Simulation summary

Crystal	Space group	System	Method	Remark	Result
ErNi₅B₂	No. 71	-	r2SCAN	4f moments left out	magnetic moment 0.00 μ_B/atom
Co₃(P₂O₇)₂	No. 14	-	Boltzmann equation in r2SCAN+U	without scattering by spins	r2SCAN+U anisotropy ratio (max/min) of the lattice thermal conductivity at 300 K 1.83; lattice thermal conductivity κ_l along the lowest-conductivity direction, calculated with r²SCAN+U at 300 K 1.34 W m⁻¹ K⁻¹; average lattice thermal conductivity at 300 K from the Boltzmann transport equation with r2SCAN+U 2.02 W m⁻¹ K⁻¹
Mg₄VO₅	No. 166	temperature: 300	r2SCAN+U	without scattering by spins	phonon thermal conductivity κ_ph in the direction where it is highest, from the Boltzmann equation with r2SCAN+U at 300 K 30.60 W m⁻¹ K⁻¹; r2SCAN+U BTE mean phonon thermal conductivity at 300 K neglecting phonon-isotope scattering 28.77 W m⁻¹ K⁻¹; lattice thermal conductivity along the a axis at 300 K from the Boltzmann transport equation with r2SCAN+U 30.60 W m⁻¹ K⁻¹; r2SCAN+U phonon thermal conductivity in the b direction at 300 K from the Boltzmann transport equation 30.60 W m⁻¹ K⁻¹; c-axis lattice thermal conductivity at 300 K from the Boltzmann transport equation with r2SCAN+U 17.80 W m⁻¹ K⁻¹
P₂Te₃ (0001) surface	No. 166	-	r2SCAN+D4	-	γ_surf 0.15 J m-2